Computed values

With r²SCAN, we obtain for CrOSe in C2/m an elastic constant (C46) of 16.6 GPa.

With r²SCAN, we obtain for C1 Mg1 Sc3 in Pm-3m an elastic constant (C11) of 174 GPa, an elastic constant (C12) of 45.0 GPa and an elastic constant (C44) of 66.5 GPa.

Calculations on Ir2 Ni5 Zn1 in Fmm2 with r²SCAN yield an elastic constant (C44) of 48.8 GPa, an elastic constant (C55) of 107 GPa and an elastic constant (C66) of 73.5 GPa.

With r²SCAN, we obtain for Hf4Ni3Pt in Pmm2 an elastic constant (C44) of 90.3 GPa, an elastic constant (C55) of 8.9 GPa and an elastic constant (C66) of 93.6 GPa.